Simulation summary

ScRu2Al (P4/mmm)
functional: DFT-r2SCAN
mean Bader charge (Sc): 1.49 e
mean Bader charge (Ru): -1.58 e
mean Bader charge (Al): 1.66 e

monoclinic Ca<sub>4</sub>AgIn (P2<sub>1</sub>/m)
functional: DFT-r2SCAN
mean Bader charge (Ca): 1.23 e
mean Bader charge (Ag): -2.21 e
mean Bader charge (In): -2.71 e